Calculated properties

compound  space group  theory  E_form [eV per atom]
CdMn5Br12  C2/m, no. 12  r²SCAN+U+rVV10  -1.22
Rb3Y3PaSe8  R-3m, no. 166  r²SCAN+rVV10  -1.96
Y2Pd2Ag3  C2/m  DFT-r2SCAN  -0.53
HfNbInC  P-3m1, no. 164  DFT-r2SCAN  -0.67
LaAuOSe  P4bm, no. 100  DFT-r2SCAN  -2.09
Sr3SbO6  R-3, no. 148  DFT-r2SCAN  -2.44
Y3In5  Cmcm, no. 63  DFT-r2SCAN  -0.62
CaZn2Ga4  C2/m, no. 12  DFT-r2SCAN  -0.23